Computed values

P at the Σ3 (112)[1-10] symmetric tilt grain boundary in fcc Rh (1.41 solute atoms per nm²) was studied in r2SCAN (remark: this method missed its lab check), where its solute segregation energy from its most stable site in bulk Rh to the most favourable segregation site (negative for exothermic segregation) equals -1.41 eV.